{"compound": "amorphous HfO2 surface at a coverage of 6.7 OH per nm²", "system": "surface Hf atom (bonded to 6 O, and to Cl of the adsorbate; 3.3 Å below the adsorbate-free surface's top heavy atom) beside intact adsorbed BCl3, coverage 0.84 per nm²", "method": "HSE06 ΔSCF on r2SCAN+rVV10 geometries", "remark": "its lab check passed, but had no case like this; one small patch, and a learned potential made the glass; its calibration, in a metal, may not carry over; a bond of the surface opens; less sure for a transition metal in a compound", "Hf 4f7/2 core-electron binding energy (CEBE) from the adsorbate-free substrate's vacuum level on a scale anchored to one measured line [eV]": 20.89}